Simulation summary

Crystal  Symmetry  System  Theory  Remark  Result
diamond cubic Si  Fd-3m  Al on Si's site next to Pt on Si's site, in its lowest form at each charge  r²SCAN  -  (+/0) charge transition level above the VBM 0.22 eV; pressure dependence of the (+1/0) level above EV, d(ET − EV)/dP -2 meV/GPa; pressure coefficient of the depth of the (+1/0) charge transition level below the conduction band edge -16 meV/GPa
Dy2O3  Ia-3  Pt on Dy's site, on the 24d site with 6 O neighbours at a mean 2.28 Å  G0W0@r²SCAN + r²SCAN relaxation energies  spin-orbit coupling matters here, and is left out; less sure for a partly filled d or f shell; a charge may not be stable; the host's gap may be too narrow; not converged with the cell's size; not checked against measurements  (+/0) charge transition level above the VBM 2.62 eV; (0/−) charge transition level above the VBM 2.64 eV